DFT results

acetic acid adsorbed on bare ZrN(100), coverage 0.73 per nm², intact
functional: r2SCAN+rVV10
remark: at best metastable, as a reacted form is lower in r2SCAN+rVV10
d_min(C_ads-Zr_surf): 2.41 angstrom
d_min(O_ads-Zr_surf): 2.07 angstrom
largest C-O bond length change upon adsorption: 0.208 angstrom
largest C-H bond length change upon adsorption: 0.017 angstrom
largest Δd(C-C) on adsorption: 0.016 angstrom